DFT results

compound, space group, system, method, remark, result, observed
TaNb4Ru5, P4/m, -, HSE06 hybrid DFT, -, average DOS within approximately ±0.2 eV of the Fermi level 0.460 states/eV per atom, -
HfNb2Si2, -, "(100) thin film, about 10 Å thick (on the ordered crystal's own axes), with Ta for the outermost Nb", vdW-DF-cx, -, calculated bandgap 0.00 eV, -
MoSi2-type Ti2Pd, I4/mmm, "Mn substituting for Pd, 1 in 9", AM05, doubtful: it includes the strain energy of another functional's geometry, substitution energy E_sub 1.07 eV, -
(100)-oriented ScTaO4 surface, "Pmn21, No. 31", 3.9 Å film, r2SCAN+rVV10, -, electron affinity χ 2.57 eV, -
Ag2SiS3, "Cmc21, No. 36", "silicon-site gallium (GaSi), 1 in 6", r2SCAN meta-GGA, -, calculated maximum gap around the Fermi energy 1.643 eV; calculated electronic gap between occupied and empty levels 0.000 eV, -
TaNb6MoC4, "P3m1, No. 156", "neutral interstitial nitrogen atom (N_i), 48-atom cell, from the pure elements", DFT (PBEsol), -, E_form -2.70 eV, -
SrCaSiO4, "P21/m, No. 11", "silicon-site antimony (SbSi), 1 in 4", r2SCAN meta-GGA, -, total spin moment per cell 1 μ_B; highest spin magnetic moment among all atomic sites 0.233 μ_B, -
w-BN, "P63mc, No. 186", "boron-site selenium (SeB), 1 in 24", DFT (PBEsol), -, calculated maximum gap around the Fermi energy 1.581 eV; calculated electronic gap between occupied and empty levels 0.000 eV, "undoped BN (hexagonal, P63/mmc): band gap = 6.4 eV (approximate)"